Calculated properties

beta-Si3N4, Y(Si), charge -2, spin 1/2, about Cs symmetry, nucleus: N with 3 Si at 1.71 to 1.76 Å, 3.25 Å from the atom with the most spin by hybrid DFT (HSE06) (remark: this charge is never the stable one) → principal component of A(¹⁴N) with the smallest absolute value 47.4 MHz, principal component of A(¹⁴N) with the second-largest magnitude 47.6 MHz, ¹⁴N HFC tensor principal value of greatest magnitude 53.6 MHz, core polarisation term of the ¹⁴N isotropic HFCC -0.92 MHz
wurtzite GaN (space group P63mc), N on Ga's site, charge -1, spin 1/2, about Cs symmetry, nucleus: N with 1 N at 1.46 Å and 3 Ga at 1.98 to 2.14 Å, 1.46 Å from the atom with the most spin, mean of 2 alike by hybrid DFT (HSE06) → principal component of A(¹⁴N) with the smallest absolute value -4.33 MHz, principal component of A(¹⁴N) with the second-largest magnitude -5.09 MHz, ¹⁴N HFC tensor principal value of greatest magnitude 5.42 MHz, core polarisation term of the ¹⁴N isotropic HFCC -2.29 MHz
AlN, V(N), charge 0, spin 1/2, about Cs symmetry, nucleus: N with 4 Al at 1.88 to 1.90 Å, 3.59 Å from the atom with the most spin, mean of 2 alike by hybrid DFT (HSE06) → principal component of A(¹⁴N) with the smallest absolute value 8.05 MHz, principal component of A(¹⁴N) with the second-largest magnitude 8.07 MHz, ¹⁴N HFC tensor principal value of greatest magnitude 11.3 MHz, core polarisation term of the ¹⁴N isotropic HFCC -0.82 MHz
Si2N2O (space group Cmc21), O on N's site next to a vacancy of N, charge -1, spin 1/2, about C1 symmetry, nucleus: N with 3 Si at 1.71 to 1.80 Å, 3.77 Å from the atom with the most spin by hybrid DFT (HSE06) → principal component of A(¹⁴N) with the smallest absolute value 29.9 MHz, principal component of A(¹⁴N) with the second-largest magnitude 30.2 MHz, ¹⁴N HFC tensor principal value of greatest magnitude 35.9 MHz, core polarisation term of the ¹⁴N isotropic HFCC -1.21 MHz